Calculated properties

compound, space group, system, theory, result, observed
TaRu3, Pm-3m, "(111) surface, 4.5 Å film", DFT-PBE, vacuum work function 4.80 eV, -
calcium copper fluoride (CaCuF4), No. 140, "S on the F site (S(F)), sublattice concentration 1/16", TASK, calculated largest spacing between adjacent energy levels near the Fermi level 5.193 eV; calculated highest occupied to lowest unoccupied eigenvalue gap 0.000 eV, -
In6Te3Se2S, -, ultrathin sheet, MACE-MPA-0+D3(BJ) (machine-learned potential), enthalpy of mixing from the two-dimensional end members In2TeSe and In2TeS of the same structure type -0.507 meV/atom, -
gallium indium phosphide (GaIn6P7), No. 160, "neutral P vacancy (V(P)) (site 2 of 7), calculated in a cell of 42 atoms", r2SCANh, calculated largest spacing between adjacent energy levels near the Fermi level 0.311 eV; calculated highest occupied to lowest unoccupied eigenvalue gap 0.000 eV; largest atomic spin magnetic moment 0.070 μ_B, -
ordered GaAs0.5Sb0.5, No. 156, -, DFT-PBE, V/N 26.8 Å³ per atom, -
Zn2AsBr, No. 160, "(11-20) slab, thickness t = 8.1 Å", PBE+D3, electron affinity χ 3.93 eV, -
ordered Ge0.75Si0.25, No. 187, "neutral Si vacancy (V(Si)), 32-atom cell, Ge-rich growth conditions", PET-OMat-S (machine-learned potential), E_f 2.62 eV, -
zinc-blende TaC, -, -, PET-OMAD-S (machine-learned potential), ΔH_f -0.07 eV per atom, "TaC (Fm-3m): formation enthalpy -143.09 kJ/mol, or -0.74153 eV/atom (298 K)"